Computed values

Task: estimate the r²SCAN+rVV10 result for a-In₂O₃–ZnO–SnO₂ (47.1 mol% In₂O₃, 32.4 mol% ZnO, 20.6 mol% SnO₂) (remark: a learned potential made the glass).
Answer: mass density (ρ) 6.633 g/cm3, elastic modulus (E) 108 GPa, mean number of nearest neighbours around a cation 5.37, mean nearest-neighbour bond distance 2.118 Å and formation energy per atom -1.74 eV/atom

Task: estimate the r²SCAN+rVV10 result for a-(SiO₂)₀.₇₂₈(B₂O₃)₀.₀₈₇(MgO)₀.₁₃(GeO₂)₀.₀₅₄ (remark: a learned potential made the glass).
Answer: mass density (ρ) 2.383 g/cm3, elastic modulus (E) 61.4 GPa, mean number of nearest neighbours around a cation 3.92, mean nearest-neighbour bond distance 1.654 Å and formation energy per atom -2.82 eV/atom

Q: What does r²SCAN+rVV10 give for amorphous Sn36In28Zn18Zr18 oxide (remark: a learned potential made the glass)?
A: The mass density (ρ) is 6.315 g/cm3, the elastic modulus (E) is 126 GPa, the mean number of nearest neighbours around a cation is 5.65, the mean nearest-neighbour bond distance is 2.103 Å and the formation energy per atom is -2.11 eV/atom.

Task: estimate the r²SCAN+rVV10 result for a-Ge₃₂Si₁₀P₁₄Te₄₄ (at.%) (remark: a learned potential made the glass).
Answer: mass density (ρ) 4.922 g/cm3, elastic modulus (E) 29.7 GPa, mean coordination 2.99, mean nearest-neighbour bond distance 2.595 Å and formation energy per atom 0.0466 eV/atom

Q: What does r²SCAN+rVV10 give for a-Ge₃₂As₁₁Sb₁₉Te₃₈ (at.%) (remark: a learned potential made the glass)?
A: The mass density (ρ) is 5.531 g/cm3, the elastic modulus (E) is 28.7 GPa, the mean coordination is 3.01, the mean nearest-neighbour bond distance is 2.683 Å and the formation energy per atom is 0.0701 eV/atom.

Task: estimate the a learned potential result for a-Al₀.₅₁Si₀.₄₉ON₀.₄₉.
Answer: mass density (ρ) 2.809 g/cm3, atomic density (N) 83.68 atoms/nm³ and mean cation co-ordination number 4.151

Task: estimate the DFT (r2SCAN) result for a-Ni₅₈Pd₁₈P₆N₁₈ (at.%) (remark: a learned potential made the glass).
Answer: mass density (ρ) 8.419 g/cm3, mean coordination 10.3, mean nearest-neighbour bond distance 2.463 Å and formation energy per atom 0.0294 eV/atom

Task: estimate the r²SCAN+rVV10 result for a-(HfO₂)₀.₅₄(SiO₂)₀.₄₀₂(Al₂O₃)₀.₀₅₈ (remark: a learned potential made the glass).
Answer: mass density (ρ) 5.998 g/cm3, elastic modulus (E) 103 GPa, mean number of nearest neighbours around a cation 5.11, mean nearest-neighbour bond distance 1.929 Å and formation energy per atom -3.34 eV/atom

Task: estimate the r²SCAN+rVV10 result for amorphous Ge26Ga11Te63 (remark: a learned potential made the glass).
Answer: mass density (ρ) 5.402 g/cm3, elastic modulus (E) 24.5 GPa, mean coordination 2.87, mean nearest-neighbour bond distance 2.677 Å and formation energy per atom -0.0420 eV/atom

Task: estimate the r²SCAN+rVV10 result for amorphous Si62B23Zr15 oxide (remark: a learned potential made the glass).
Answer: mass density (ρ) 2.602 g/cm3, elastic modulus (E) 58.5 GPa, mean number of nearest neighbours around a cation 3.99, mean nearest-neighbour bond distance 1.660 Å and formation energy per atom -2.96 eV/atom

Task: estimate the r²SCAN+rVV10 result for a-HfO₂–TiO₂ (92 mol% HfO₂, 8 mol% TiO₂) (remark: a learned potential made the glass).
Answer: mass density (ρ) 9.044 g/cm3, elastic modulus (E) 140 GPa, mean number of nearest neighbours around a cation 6.34, mean nearest-neighbour bond distance 2.091 Å and formation energy per atom -3.68 eV/atom

Q: What does DFT (r2SCAN) give for Co₆₀Zr₁₅P₂₅ amorphous alloy (at.%) (remark: a learned potential made the glass)?
A: The mass density (ρ) is 7.504 g/cm3, the mean coordination is 11.5, the mean nearest-neighbour bond distance is 2.586 Å and the formation energy per atom is -0.424 eV/atom.

Q: What does r²SCAN+rVV10 give for a-In₂O₃–SnO₂ (52.7 mol% In₂O₃, 47.3 mol% SnO₂) (remark: a learned potential made the glass)?
A: The mass density (ρ) is 6.678 g/cm3, the elastic modulus (E) is 112 GPa, the mean number of nearest neighbours around a cation is 5.69, the mean nearest-neighbour bond distance is 2.129 Å and the formation energy per atom is -1.76 eV/atom.

Q: What does r²SCAN+rVV10 give for a-Ge₃₄Te₃₇Se₂₉ (at.%) (remark: a learned potential made the glass)?
A: The mass density (ρ) is 4.983 g/cm3, the elastic modulus (E) is 20.9 GPa, the mean coordination is 2.69, the mean nearest-neighbour bond distance is 2.542 Å and the formation energy per atom is -0.0533 eV/atom.

Task: estimate the r²SCAN+rVV10 result for amorphous Nb36Hf34Zr30 oxide (remark: a learned potential made the glass).
Answer: mass density (ρ) 6.265 g/cm3, elastic modulus (E) 100 GPa, mean number of nearest neighbours around a cation 6.10, mean nearest-neighbour bond distance 2.067 Å and formation energy per atom -3.35 eV/atom

Q: What does DFT (r2SCAN) give for amorphous Mo66W34 (remark: a learned potential made the glass)?
A: The mass density (ρ) is 12.86 g/cm3, the mean coordination is 12.9, the mean nearest-neighbour bond distance is 2.886 Å and the formation energy per atom is 0.365 eV/atom.